Calculated properties

Compound & Symmetry & System & Method & Remark & Result \\
\hline
TiHf2GeO8 & P2, No. 3 & -0.75% uniaxial strain along [001] & r²SCAN & - & energy relative to the unstrained cell 0.323 meV/atom; uniaxial stress, positive in tension -0.940 GPa \\
ilmenite-type manganese metastannate & - & +1.5% uniaxial strain along [1-100] & PET-OMat-S (machine-learned potential) & - & energy relative to the unstrained cell 1.463 meV/atom; uniaxial stress, positive in tension 2.531 GPa \\
Ga3Al3NAs5 & Pmm2 & -0.8% biaxial strain in the (001) plane & MACE-MPA-0 (machine-learned potential) & - & energy relative to the unstrained cell 0.710 meV/atom; mean in-plane stress, positive in tension -0.673 GPa \\
PbSi7C8 & P3m1, No. 156 & +0.75% uniaxial strain along [0001] & PET-MAD-S 1.6 (machine-learned potential) & - & energy relative to the unstrained cell 0.779 meV/atom; uniaxial stress, positive in tension 3.044 GPa \\
In6PAs4Sb & Pm, No. 6 & +1% biaxial strain in the (001) plane & r²SCAN & - & energy relative to the unstrained cell 2.075 meV/atom; mean in-plane stress, positive in tension 1.141 GPa \\
Fe-Pt-Co compound Fe6PtCo & P4/mmm, No. 123 & -1.5% biaxial strain in the (110) plane & MACE-MPA-0 (machine-learned potential) & - & energy relative to the unstrained cell 3.491 meV/atom; mean in-plane stress, positive in tension -2.893 GPa \\
GeSnSi4N8 & P1, No. 1 & +1.2% uniaxial strain along [100] & GGA-PBEsol & - & energy relative to the unstrained cell 1.760 meV/atom; uniaxial stress, positive in tension 4.447 GPa \\
KCoO2 (potassium cobalt oxide) & Cmme, No. 67 & +3% biaxial strain in the (001) plane, other dimensions held & PET-OMat-S+D3(BJ) (machine-learned potential) & - & energy relative to the unstrained cell 16.31 meV/atom; mean in-plane stress, positive in tension 5.713 GPa \\
CdPb3SeTe3 & Pmmm, No. 47 & -2.4% uniaxial strain along [010] & LDA & doubtful & energy relative to the unstrained cell 7.428 meV/atom \\
NaLi2CuO2 & I4mm & -1.5% biaxial strain in the (001) plane & SevenNet-l3i5 (machine-learned potential) & - & energy relative to the unstrained cell 1.622 meV/atom; mean in-plane stress, positive in tension -1.452 GPa \\
Re2WS3Se3 & - & freestanding sheet, +1% biaxial strain in its plane & PET-OMAD-S (machine-learned potential) & - & energy relative to the unstrained cell 2.908 meV/atom; mean in-plane stress, positive in tension 1.547 N/m \\
211 MAX phase AlNb2C & - & +0.75% biaxial strain in the (0001) plane & PET-OMat-S (machine-learned potential) & - & energy relative to the unstrained cell 1.180 meV/atom; mean in-plane stress, positive in tension 1.695 GPa \\
MgCd2Zn3O6 (magnesium cadmium zinc oxide) & C222, No. 21 & +1.5% shear strain between [100] and [010] & SevenNet-0 (machine-learned potential) & - & energy relative to the unstrained cell 0.509 meV/atom; shear stress 0.787 GPa \\
cubic cesium lead fluoride & Pm-3m, No. 221 & +0.5% uniaxial strain along [111] & PBE+D3(BJ) & - & energy relative to the unstrained cell 0.055 meV/atom; uniaxial stress, positive in tension 0.150 GPa \\
GeSi2 & C2/m & -4.5% biaxial strain in the (001) plane, other dimensions held & GFN1-xTB (tight binding) & - & energy relative to the unstrained cell 65.06 meV/atom; mean in-plane stress, positive in tension -11.35 GPa \\
chalcopyrite LiInTe2 & I-42d & +1.5% biaxial strain in the (001) plane & GGA-PBEsol & - & energy relative to the unstrained cell 1.115 meV/atom; mean in-plane stress, positive in tension 0.362 GPa \\
ordered Hg0.5Zn0.5S & Cm, No. 8 & -0.8% biaxial strain in the (001) plane & PET-MAD-S 1.6+D3(BJ) (machine-learned potential) & - & energy relative to the unstrained cell 0.692 meV/atom; mean in-plane stress, positive in tension -0.622 GPa \\
ZrTiNi2Si4 (zirconium titanium nickel silicide) & Pm, No. 6 & +4.5% biaxial strain in the (010) plane, other dimensions held & PET-OMat-S (machine-learned potential) & - & energy relative to the unstrained cell 46.41 meV/atom; mean in-plane stress, positive in tension 10.52 GPa \\
ordered ZnS0.5Se0.5 & P-4m2, No. 115 & +0.75% biaxial strain in the (001) plane & Stillinger-Weber (force field) & - & energy relative to the unstrained cell 0.760 meV/atom; mean in-plane stress, positive in tension 0.755 GPa \\
Zr2SiPb & Pmn2_1, No. 31 & -3% uniaxial strain along [010], other dimensions held & MACE-MPA-0 (machine-learned potential) & - & energy relative to the unstrained cell 8.070 meV/atom; uniaxial stress, positive in tension -4.272 GPa \\
Si3C & P3m1 & +2.4% biaxial strain in the (0001) plane, other dimensions held & r²SCAN & doubtful & energy relative to the unstrained cell 13.64 meV/atom \\
NaNbO3 & Pna21 & +3% biaxial strain in the (001) plane, other dimensions held & LDA & - & energy relative to the unstrained cell 15.82 meV/atom; mean in-plane stress, positive in tension 7.052 GPa \\
Si3GeSn2 & Imm2 & +1.5% biaxial strain in the (001) plane & GGA-PBEsol & - & energy relative to the unstrained cell 3.738 meV/atom; mean in-plane stress, positive in tension 1.614 GPa \\
Ge2Bi2Te5 & Cm, No. 8 & -2.4% biaxial strain in the (001) plane & PET-OMat-S (machine-learned potential) & - & energy relative to the unstrained cell 9.377 meV/atom; mean in-plane stress, positive in tension -1.828 GPa \\
tetragonal lanthanum oxychloride & P4/nmm, No. 129 & +1.5% biaxial strain in the (001) plane & GGA-PBE & - & energy relative to the unstrained cell 2.886 meV/atom; mean in-plane stress, positive in tension 1.605 GPa \\
WMoS2Se2 & Cm & -0.5% biaxial strain in the (100) plane & LDA & - & energy relative to the unstrained cell 0.766 meV/atom; mean in-plane stress, positive in tension -1.351 GPa \\
Hg3AsSe4I & P63mc & +2.25% shear strain between [1-100] and [11-20] & MACE-MPA-0+D3(BJ) (machine-learned potential) & - & energy relative to the unstrained cell 0.719 meV/atom; shear stress 0.349 GPa \\
Ba2ZrTiO6 (barium zirconium titanium oxide) & Fm-3m, No. 225 & +1.6% biaxial strain in the (110) plane, other dimensions held & rigid-ion Morse (force field) & - & energy relative to the unstrained cell 8.395 meV/atom; mean in-plane stress, positive in tension 5.896 GPa \\
MoNbCN & R3m, No. 160 & -2% biaxial strain in the (0001) plane & PET-OMat-S (machine-learned potential) & - & energy relative to the unstrained cell 13.00 meV/atom; mean in-plane stress, positive in tension -9.673 GPa \\
Cs2IBr & Fm-3m & +1.6% biaxial strain in the (001) plane & SevenNet-0 (machine-learned potential) & - & energy relative to the unstrained cell 1.209 meV/atom; mean in-plane stress, positive in tension 0.279 GPa \\
Cd2Ta2O7 (cadmium pyrotantalate) & Fd-3m, No. 227 & +4.5% biaxial strain in the (110) plane, other dimensions held & GGA-PBEsol & - & energy relative to the unstrained cell 55.75 meV/atom; mean in-plane stress, positive in tension 14.48 GPa \\
MgZnO2 & P4/mmm & -4.5% uniaxial strain along [100], other dimensions held & PET-OMat-S (machine-learned potential) & - & energy relative to the unstrained cell 20.07 meV/atom; uniaxial stress, positive in tension -15.14 GPa \\